DFT results

- beta-B₆O: r²SCAN bulk modulus 236 GPa [experiment: B6O (R-3m): bulk modulus 221 GPa (ceramic, 298 K, with <1% B2O3, extrapolated to zero porosity)]
- MgNi₃Pd₄ [P4/mmm, #123], (113) face: r²SCAN work function 4.5 eV
- Ga(CO3)F [C2221]: r²SCAN+rVV10 magnetic moment 0.0 μB/atom
- InNTi₂ MAX phase: HSE magnetic moment 0.1 μB/atom
- Bi₂Ni₂O₅ [P2₁/c, #14]: r²SCAN+U+rVV10 formation energy -1.2 eV/atom
- BaSe₅Ti₂ [P3̄m1, #164]: r²SCAN+rVV10 magnetic moment 0.0 μB/atom
- MnN₂W [R3m, #160]: HSE calculated band gap 0.9 eV
- AlFeGe₂ [R3̄m, #166]: r²SCAN density 4.91 g/cm³, energy above competing phases 182 meV/atom, cohesive energy 3.94 eV/atom, states at Fermi level 0.21 per eV per atom